First-principles data

(111)-oriented bixbyite Y2O3 with a hydroxylated surface (bridging OH: 3.1 nm⁻²), band of the O-H stretch of OH bonded to three Y (2 modes per cell) at the reacting site before the step O-H* + MoO2Cl2 → O-MoO2Cl* + HCl, 1.9 nm² cell by r²SCAN+rVV10 -> d_avg of the bonds involved in the stretching mode 0.961 Å, longitudinal Cartesian force constant between the bonded atoms 50.1 eV/Å²
Ni(CH3N(CH2)CH2CH2N(CH3)CH3)* on Al-terminated NiAl(100) by optB88-vdW//rev-vdW-DF2 (remark: the same calculation in rev-vdW-DF2 missed its lab check) -> formation energy taking Ni(s), CH4(g), NH3(g) and H2(g) as the reference states 3.13 eV
an O vacancy near the interface of SiO2 on Si(001) (model 3), 0.1 Å into the amorphous SiO2 from interface 1, total charge 0, reaction: Si-Si + NH3 → Si-NH2 + H-Si by HISS (remark: one path at one site in one model; the bonds that change differ from those named; may include a change elsewhere in the stack; not checked against measurements) -> activation energy of the forward reaction 1.69 eV, reverse barrier 2.16 eV, EFS − EIS -0.47 eV
beta-Si3N4 (10-10) (clean surface), Cl atom (in Cl2Zr; bonded to Zr) of reacted ZrCl4 (split into Cl2Zr (on N and Si) and 2 × Cl (on Si)), coverage 0.76 per nm² by PBEsol ΔSCF on r²SCAN+rVV10 geometries (remark: its lab check passed, but had no case like this; other products may be lower) -> binding energy Eb of the chlorine 2p3/2 level with respect to the vacuum level of the surface without adsorbates (calibrated to one measured line) 204.99 eV
near-interface H_i at the GaN(1-100)/SiO2 interface, 2.1 Å into the amorphous SiO2 from interface 1, bonded to 1 O at charge +1, bonded to 1 Ga at charge -1 by DFT (r2SCAN) (remark: one site in one model; the H stays a proton, with its electrons on the stack's own atoms; its depth differs with its charge; the same calculation in HSE06 missed its lab check) -> defect effective U parameter centered on charge state 0 -0.10 eV
amorphous In-Zn oxide (In:Zn = 2:1), In atom (bonded to 6 O; 2.71 Å from the defect) at interstitial H (charge +1; as a hydroxyl; nearest metals In at 2.7 Å, In at 2.8 Å, Zn at 2.8 Å, In at 2.9 Å and In at 3.1 Å) by HSE06 on r²SCAN geometries (remark: such values missed their lab check, which had only other elements; a learned potential made the glass) -> ¹¹⁵In NQCC (C_Q) -273 MHz
aqueous cleavage of the Ga-N bond of Ga(OH)2(H2O)-NHGa(OH)2(H2O) (a cluster model of GaN) by oxalic acid, 3 further explicit waters, etchant at 1 mol/L, a path on which the metal first binds the new group by LC-ωPBE-D3(BJ)/SMD//B3LYP-D4 (remark: this method missed its lab check; rough, as its top isn't a saddle; the metal has fewer neighbors than in many solids, so may react far more easily than its film; the metal may hold too few waters; ωB97M-V's barriers on metals are below measured ones; forms with a further bridge, which can be much lower, were left out) -> Gibbs free energy barrier at 25 °C (largest rise from the reactants or any preceding minimum) 80.4 kJ/mol, per-bond log10 TST rate (rate in s⁻¹) for 1 M etchant at T = 25 °C -1.3
the reaction HCl* → Cl* + H* on Ru(0001) precovered with 6.9 Cl per nm², 1.02 nm² cell by optB88-vdW//rev-vdW-DF2 (remark: not checked against measurements; an adsorbed state may be short-lived) -> ΔE_rxn (species adsorbed separately) -0.64 eV
bare Ti(0001), Cl atom (bonded to 3 Ti of the surface) of the adsorbed product of the step MoCl5 → MoCl4* + Cl*, coverage 0.84 per nm² by RPBE ΔSCF on r²SCAN+rVV10 geometries (remark: not checked against measurements; the product may have lower forms) -> ΔBE(Cl 2p3/2) vs. Cl bonded to H in HCl(g) (adsorbate-free surface work function Φ added) -3.46 eV
bare (110) surface of GaAs, etch step *AsH + HCl(g) → Cl (on 1 Ga) + *AsH-H (HCl splitting its H-Cl bond; once the site has reacted with 1 HCl), 1.35 nm² cell by transition-state theory on rev-vdW-DF2//r²SCAN+rVV10 (remark: not checked against measurements; a barrierless path may exist) -> log10 of the reaction rate per free site in s⁻¹ from the gas phase at 1 Torr and 250 °C 2.1, log10 of the reaction rate per free site in s⁻¹ from the gas phase at 1 Torr and 600 °C 2.6, base-10 logarithm of the first-order rate constant in s⁻¹ for reaction of the adsorbed reactant at 25 °C 0.4, base-10 logarithm of the first-order rate constant in s⁻¹ for reaction of the adsorbed reactant at 250 °C 5.9, base-10 logarithm of the first-order rate constant in s⁻¹ for reaction of the adsorbed reactant at 600 °C 8.8
attack of OH⁻, accompanied by N(CH3)4⁺, that cleaves the Si–Ge bond of Si(GeH3)2(OH)-GeH3 (a molecular model of SiGe) in water, 3 further explicit waters, etchant at 1 mol/L, its parts already together, associative path by ωB97M-V/C-PCM//B3LYP-D4 (remark: this method missed its lab check; the change with temperature is unreliable; ωB97M-V's barriers for Ge and SiGe are far above those from measured etch rates) -> log10 of the Eyring rate constant per bond (s⁻¹) at 80 °C and 1 M preassociated etchant 6.1
cubic CoSi [#198], free-standing 1.75 nm thick (100) film, 32 atomic layers, both faces Co/Si-terminated and cut 0.87 Å above the next Co/Si layer, with 5.2 O atoms/nm² adsorbed in an ordered layer on the top face, 300 K, current along the less conductive in-plane <100> axis by RPBE on rescaled r²SCAN geometries (remark: not checked against measurements) -> ballistic conductance divided by width (Gb/W) 4.02 G₀/nm, G_ballistic/A 0.175 ×10¹⁵ S/m², ballistic conductance per unit area relative to bulk 2.32, conductivity ratio σ/σ_bulk assuming equal, constant relaxation times 1.88, percentage of ballistic conductance carried by majority-spin electrons 55 %